Computed values

| crystal | space group | system | method | remark | result |
|---|---|---|---|---|---|
| clean NiSi(010) surface (indexed in Pnma with b as the shortest axis) | - | F atom (bonded to C; one of 6 alike) of intact adsorbed hexafluorobutadiene, coverage 0.89 per nm² | RPBE ΔSCF on r2SCAN+rVV10 geometries | not checked against measurements; the thin slab distorts; the surface is metastable, as it has a lower form; at best metastable, as a reacted form is lower | F 1s binding energy shift relative to F bonded to C in gas-phase C$_{4}$F$_{6}$ (1.31 Å from its heavy neighbor), with the adsorbate-free surface's work function added -3.91 eV |
| beta-MoSi$_{2}$ | #180 | $\mathrm{Ta_{i}}$ | r2SCAN with HSE06 band edges | a lower state may be missing; the guest may have taken a host atom's site; a further charge may be stable; this method missed its lab check | highest thermodynamically stable charge state 1 e; lower end of the stable charge-state range -1 e |